When an O atom (bonded to 2 In and 1 Ga; 2.64 Å from the defect) at an O vacancy (charge 0; the missing O was bonded to 2 In, 1 Ga and 1 Zn; nearest metals Ga at 1.6 Å, In at 1.9 Å, Zn at 2.0 Å, In at 2.3 Å and In at 3.6 Å) in amorphous InGaZnO₄ quenched at 270 K/ps is calculated with LAK on r2SCAN geometries (remark: such values missed their lab check; a learned potential made the glass), the nuclear quadrupole coupling constant C_Q of ¹⁷O is 5.86 MHz.
We ran r²SCAN on an O atom (bonded to 3 Ga; 1.51 Å from the defect) at an O vacancy (charge +2; the missing O was bonded to 3 Ga; nearest metals Ga at 1.9 Å, Ga at 2.0 Å, Ga at 2.1 Å, Ga at 2.7 Å and Ga at 2.9 Å) in amorphous Ga2O3 (remark: such values missed their lab check; a learned potential made the glass) and found that its nuclear quadrupole coupling constant C_Q of ¹⁷O is 5.35 MHz and its EFG asymmetry parameter η is 0.42.
We ran HSE06 on r2SCAN geometries on an O atom (bonded to 2 Ga and 1 Zn; to 1 In, 1 Ga and 1 Zn without the defect; 2.27 Å from the defect) at an O vacancy holding two H (charge +2; as one H on metal and a hydroxyl; the missing O was bonded to 1 In, 1 Ga and 2 Zn; nearest metals In at 1.8 Å, Zn at 2.0 Å, Zn at 2.2 Å, Ga at 2.4 Å and Zn at 3.6 Å) in a-InGaZnO (In:Ga:Zn = 2:1:1) (remark: such values missed their lab check; a learned potential made the glass) and found that its nuclear quadrupole coupling constant C_Q of ¹⁷O is 4.07 MHz.
We ran LAK on r2SCAN geometries on an O atom (bonded to 3 In at 2.13 to 2.20 Å) in amorphous In-Zn oxide (In:Zn = 5:1) (defect-free, quenched sample 1) (remark: such values missed their lab check; a learned potential made the glass) and found that its nuclear quadrupole coupling constant C_Q of ¹⁷O is 1.93 MHz.
We ran LAK on r2SCAN geometries on an O atom (bonded to 1 Ga and 2 Zn; 2.93 Å from the defect) at an O vacancy holding one H (charge -1; as H on metal; the missing O was bonded to 4 Zn; nearest metals Zn at 1.6 Å, Zn at 1.8 Å, Zn at 1.9 Å, Zn at 2.1 Å and Zn at 2.9 Å) in amorphous Ga-Zn oxide (Ga:Zn = 1:2) (remark: such values missed their lab check; a learned potential made the glass; it may ionize in a larger cell; metals trap two of the electrons, and in HSE06 such forms are almost never as stable as charge +1) and found that its nuclear quadrupole coupling constant C_Q of ¹⁷O is 5.13 MHz.
We ran LAK on r2SCAN geometries on an O atom (bonded to 1 In and 3 Zn; 2.64 Å from the defect) at interstitial H (charge +1; as a hydroxyl; nearest metals Zn at 2.5 Å, In at 2.5 Å, In at 2.7 Å, In at 2.7 Å and In at 2.8 Å) in indium zinc oxide (amorphous, 1 In per 2 Zn) (remark: such values missed their lab check; a learned potential made the glass) and found that its nuclear quadrupole coupling constant C_Q of ¹⁷O is -2.55 MHz.
When an O atom (bonded to 1 Ga and 2 Zn; to 2 Ga and 2 Zn without the defect; 1.87 Å from the defect) at interstitial H (charge -1; as a hydroxyl; nearest metals Ga at 2.3 Å, Zn at 2.4 Å, Zn at 2.5 Å, Zn at 2.6 Å and Zn at 2.6 Å) in amorphous In-Ga-Zn oxide (In:Ga:Zn = 1:3:6) is calculated with LAK on r2SCAN geometries (remark: such values missed their lab check; a learned potential made the glass; metals trap two of the electrons, and in HSE06 such forms are almost never as stable as charge +1; includes a lasting rearrangement of the glass), the nuclear quadrupole coupling constant C_Q of ¹⁷O is 4.38 MHz.
We ran r²SCAN on an O atom (bonded to 3 In; 2.86 Å from the defect) at an O vacancy holding one H (charge -1; as H on metal; the missing O was bonded to 3 In; nearest metals In at 2.1 Å, In at 2.2 Å, In at 2.4 Å, Ga at 2.9 Å and In at 3.5 Å) in a-InGaZnO (In:Ga:Zn = 10:1:1) (remark: such values missed their lab check; a learned potential made the glass; it may ionize in a larger cell; metals trap two of the electrons, and in HSE06 such forms are almost never as stable as charge +1; includes a lasting rearrangement of the glass) and found that its nuclear quadrupole coupling constant C_Q of ¹⁷O is 5.94 MHz and its EFG asymmetry parameter η is 0.27.